| formula | symmetry | functional | density of states within about 0.2 eV of the Fermi level [states/eV per atom] |
|---|---|---|---|
| RhRuZr4 | P4/mmm, No. 123 | HSE06 hybrid DFT | 0.597 |